Computed values

- TaNbO5 in Cm: PBE calculated band gap E_g 2.1 eV
- BiSbTe₃ in P2₁/m, 2D slab, 1L nanosheet: PBEsol+D3 E_vac − E_VBM 5.1 eV
- Nb₂Si₃C₅ in Cm, neutral C vacancy (site 2 of 3), supercell size: 30 atoms: r2SCAN average nearest-neighbor outward relaxation at the defect site -0.143 angstrom, displacement d_max of the most displaced host atom 0.281 angstrom
- greenockite (CdS), (112̄0)-oriented surface, film thickness 8.4 Å: HSE06 EA 4.0 eV; vs observed: CdS (P63mc): electron affinity = 4.5 eV (approximate value)